Simulation summary

Ga₂AlP₂Sb in P3m1 | PET-OMat-S (machine-learned potential) | formation energy from the elements: -0.31 eV/atom